DFT results

* InGeO3 (P-31m), Sb substituting for Ge, 1 in 6: hybrid DFT (HSE06) (remark: doubtful: it includes the strain energy of another functional's geometry) substitution energy 2.67 eV